{"compound": "o-hafnium(IV) oxide", "space_group": "Pca2_1, No. 29", "system": "lanthanum substituting for hafnium (LaHf), charge +1, spin 1, about C1 symmetry, nucleus: Hf with 7 O at 2.02 to 2.30 Å, 5.13 Å from the atom with the most spin, mean of 2 alike", "method": "hybrid DFT (HSE06)", "remark": "a lower, rearranged state exists; the defect's images may have set the spin's place; the electron may be partly the host's own; the isotropic part lacks core polarization", "¹⁷⁷Hf isotropic hyperfine parameter a_iso [MHz]": -12.6, "¹⁷⁷Hf dipolar HFC A_dip (A∥ = A_iso + 2A_dip) [MHz]": -0.50}